{"formula": "P-substituted γ-InSe (R3m, 3.12% P on the Se site, 5.3×10²⁰ cm⁻³)", "case": "layered bulk, q = 0 dopants in a periodic supercell, site adjacent to 3 In on the −z side of its layer, cell fixed at the host r2SCAN+rVV10 lattice, dopant site 3m, spin-orbit coupling not included", "xc": "LAK on r2SCAN+rVV10 geometries", "remark": "the same calculation in HSE06 missed its lab check; another form is close in energy, and other methods may prefer it", "rigid-band optical effective mass of the undoped host along the c axis at the same hole density [mₑ]": 0.254, "m_opt,⊥c of the pristine host under rigid-band hole doping to the same carrier concentration [mₑ]": 1.41}